Simulation summary

Formula, Space group, Case, Functional, Result
Rh, "Fm-3m, #225", "substitutional Sn on the Rh site at the 1/2⟨110⟩ 60° dislocation, 1/2⟨110⟩(111) slip system, dislocation line along ⟨110⟩, one defect every 8.0 Å along the dislocation", PBEsol, Sn nearest-neighbour distance at the dislocation core 2.63 Å; q_Löwdin(Sn) at the dislocation core -0.21 e; core-centre distance of the minimum-energy site 3.0 Å; excess Voronoi volume of its most stable site in the clean dislocation core 7.3 %
Ge, Fd-3m, "Sn on Ge's site at the 90° Shockley partial, Burgers vector 1/6⟨112⟩, line along ⟨110⟩, glide plane (111), core structure: glide set, with the double-period reconstruction, one defect per 16.1 Å of line", r²SCAN, "nearest-neighbor distance of Sn at the dislocation core, charge state 0 2.62 Å; net atomic charge of Sn at the dislocation core from Löwdin population analysis, charge state 0 0.25 e; distance of the lowest-energy site from the dislocation core centre, charge state 0 4.2 Å; excess Voronoi volume of its most stable site in the clean dislocation core, for charge state 0 7.2 %"
Mo, "Im-3m, #229", "substitutional Sn on the Mo site at the 1/2⟨111⟩ screw dislocation, 1/2⟨111⟩ dislocation, line along ⟨111⟩, one defect every 8.1 Å along the dislocation", PBEsol, nearest-neighbor distance of Sn in the bulk 2.77 Å; Löwdin atomic charge on Sn (bulk) -0.36 e